Sr2SnSb2 [P4/mbm] | r²SCAN+rVV10 | orbital-resolved DOS at EF for Sr 4d (eV⁻¹ per Sr atom) 0.37 | orbital-resolved DOS at EF for Sn 5s (eV⁻¹ per Sn atom) 0.065 | orbital-resolved DOS at EF for Sn 5p (eV⁻¹ per Sn atom) 0.54 | orbital-resolved DOS at EF for Sb 5s (eV⁻¹ per Sb atom) 0.051 | orbital-resolved DOS at EF for Sb 5p (eV⁻¹ per Sb atom) 0.47
Cr2WB4 [Immm, orthorhombic] | DFT-r2SCAN | orbital-resolved DOS at EF for W 5d (eV⁻¹ per W atom) 0.36 | orbital-resolved DOS at EF for Cr 3d (eV⁻¹ per Cr atom) 0.67 | orbital-resolved DOS at EF for B 2p (eV⁻¹ per B atom) 0.070
In2CoTi6 [P-62m, hexagonal] | DFT-r2SCAN | orbital-resolved DOS at EF for Ti 3d (eV⁻¹ per Ti atom) 1.31 | orbital-resolved DOS at EF for Co 3d (eV⁻¹ per Co atom) 0.77 | orbital-resolved DOS at EF for In 5s (eV⁻¹ per In atom) 0.017 | orbital-resolved DOS at EF for In 5p (eV⁻¹ per In atom) 0.23
AgPdCa3 [P21/c, monoclinic] | DFT-r2SCAN | orbital-resolved DOS at EF for Ca 3d (eV⁻¹ per Ca atom) 0.45 | orbital-resolved DOS at EF for Pd 4d (eV⁻¹ per Pd atom) 0.080 | orbital-resolved DOS at EF for Ag 4d (eV⁻¹ per Ag atom) 0.023
GaTi4Ge7 [I-4m2, tetragonal] | DFT-r2SCAN | orbital-resolved DOS at EF for Ti 3d (eV⁻¹ per Ti atom) 0.48 | orbital-resolved DOS at EF for Ga 4s (eV⁻¹ per Ga atom) 0.006 | orbital-resolved DOS at EF for Ga 4p (eV⁻¹ per Ga atom) 0.065 | orbital-resolved DOS at EF for Ge 4s (eV⁻¹ per Ge atom) 0.006 | orbital-resolved DOS at EF for Ge 4p (eV⁻¹ per Ge atom) 0.067
CsRbAlF6 [P3m1] | DFT-r2SCAN | orbital-resolved DOS at EF for Al 3p (eV⁻¹ per Al atom) 0.001 | orbital-resolved DOS at EF for F 2p (eV⁻¹ per F atom) 1.71
Ba3Cu2Al9 [Immm] | DFT-r2SCAN | orbital-resolved DOS at EF for Ba 5d (eV⁻¹ per Ba atom) 0.39 | orbital-resolved DOS at EF for Cu 3d (eV⁻¹ per Cu atom) 0.062 | orbital-resolved DOS at EF for Al 3p (eV⁻¹ per Al atom) 0.19
Ir2Sr2Ge2B [C2/m, monoclinic] | DFT-r2SCAN | orbital-resolved DOS at EF for Sr 4d (eV⁻¹ per Sr atom) 0.25 | orbital-resolved DOS at EF for Ir 5d (eV⁻¹ per Ir atom) 0.30 | orbital-resolved DOS at EF for Ge 4s (eV⁻¹ per Ge atom) 0.024 | orbital-resolved DOS at EF for Ge 4p (eV⁻¹ per Ge atom) 0.30 | orbital-resolved DOS at EF for B 2p (eV⁻¹ per B atom) 0.13